Computed values

Within TASK, GaAl₄As₄Sb (F222, orthorhombic) is found to have a calculated widest gap near the Fermi level of 1.891 eV and a calculated gap between filled and empty levels of 1.891 eV.

The (001) surface of SrLaAgSe3 (P21/m) (9.7 Å film) was studied in DFT (r2SCAN), where its calculated band gap equals 1.64 eV.

Within hybrid DFT (HSE06), a Ru-for-Co substitution in C15 TaCo₂ (Fd3̄m, cubic) (1/16 substitution) (remark: doubtful: the cells may be in different spin or electronic states, so their differences needn't come from the stated change) is found to have a substitution energy of -1.54 eV.

Sb substituting for Sn in Cu3Sn2Bi (P63/mmc) (1 in 12) was studied in hybrid DFT (HSE06), where its density of states within about 0.4 eV of the Fermi level equals 0.353 states/eV per atom.

A Mo-for-Ti substitution (14-fold site) in Ti₃SiC (Cmcm, orthorhombic) (1/18 substitution) was studied in DFT (r2SCAN), where its density of states within about 0.4 eV of the Fermi level equals 0.527 states/eV per atom.

Within HISS, a Li-for-Na substitution (next to 4 F and 2 H) in Na₄HF₃ (Pm3̄m, cubic) (1/16 substitution) is found to have a calculated widest gap near the Fermi level of 7.476 eV and a calculated gap between filled and empty levels of 7.476 eV.

Within DFT (PBEsol), the (100) face of Ba₂Y₂Bi₂S (I4/mmm, tetragonal) (12.9 Å thick film) is found to have a density of states within about 0.2 eV of the Fermi level of 0.989 states/eV per atom.

The (112̄0) face of Hf₄AuSnN₂ (P6̄m2, hexagonal) (6.5 Å thick film) was studied in optPBE-vdW, where its density of states within about 0.2 eV of the Fermi level equals 0.575 states/eV per atom.

Within DFT (r2SCAN), a neutral N self-interstitial in In₂Ga₃N₅ (Cm, monoclinic) (vs. pure elements, 30 atoms/cell) is found to have a formation energy of 3.60 eV.

A neutral Hg-on-Zn antisite (next to 2 S and 2 Se) in Hg2Zn2S3Se (Pm) (32-atom cell) was studied in DFT (PBEsol), where its calculated gap between filled and empty levels equals 0.163 eV and its calculated widest gap near the Fermi level equals 0.325 eV.

Within optB88-vdW, a two-dimensional crystal of InGaTe₂ (P3̄m1, trigonal) (2L) is found to have an ionization energy of 5.12 eV.

Within HSE06+D3(BJ), TiHf₂PtSe₈ (P2/m, monoclinic) is found to have a calculated band gap of 0.55 eV.

A Hf-for-Ta substitution (next to 2 Nb, 2 Ta and 4 W) in Ta₂NbW₅ (P2/m, monoclinic) (25% Hf doping) was studied in DFT (r2SCAN), where its density of states within about 0.4 eV of the Fermi level equals 0.645 states/eV per atom.

Within DFT (PBEsol), the (010) face of Ca₂Pt₂GaSn₃ (Cm, monoclinic) (4.4 Å thick film) (remark: doubtful) is found to have a density of states within about 0.2 eV of the Fermi level of 0.342 states/eV per atom.

Sr₂Au₂Ge₃ (P2₁/m, monoclinic) was studied in DFT (r2SCAN), where its density of states within about 0.4 eV of the Fermi level equals 0.311 states/eV per atom.

Within hybrid DFT (HSE06), Si substituting for Ga (site 1 of 5) in SrZn3Ga9 (C2/m) (11.1% Si) is found to have a density of states within about 0.4 eV of the Fermi level of 0.310 states/eV per atom.

A S-for-Se substitution in Sc₄Sb₃Se (Pmm2, orthorhombic) (1/4 substitution) was studied in DFT (r2SCAN), where its lattice constant a equals 4.077 Å, its lattice constant b equals 6.811 Å, its lattice constant c equals 7.085 Å, its mean distance from the doped site to its 6 nearest neighbours equals 2.819 Å and its change in volume per atom equals -0.643 %.

The (001) face of ScTi₅Co₆ (Immm, orthorhombic) (18.9 Å thick film) was studied in DFT (r2SCAN) (remark: doubtful), where its work function equals 4.27 eV.

Neutral He at an interstitial site in Ir₃B₂ (Fdd2, orthorhombic) (supercell of 30 atoms) was studied in r2SCAN+SOC, where its density of states within about 0.4 eV of the Fermi level equals 0.506 states/eV per atom.

Within r2SCAN+rVV10+SOC, Mo2RhPt (P4/mmm) is found to have a density of states within about 0.4 eV of the Fermi level of 0.674 states/eV per atom.

Within r2SCAN+rVV10, the (001) face of YbNi₄P₂ (P4₂/mnm, tetragonal) (5.3 Å thick film) is found to have a density of states within about 0.2 eV of the Fermi level of 1.100 states/eV per atom.

WAlO₄ (Cmmm, orthorhombic) was studied in DFT (r2SCAN), where its density of states within about 0.2 eV of the Fermi level equals 0.158 states/eV per atom.

The (010) surface of KTlCu2Cl4 (I222) (11.0 Å film) was studied in WC, where its calculated band gap equals 2.93 eV.

CsRbCd₂Sb₂ (C2/m, monoclinic) was studied in DFT (PBEsol) (remark: doubtful: the gap is so narrow that the bands may be crossed or inverted), where its calculated band gap equals 0.07 eV.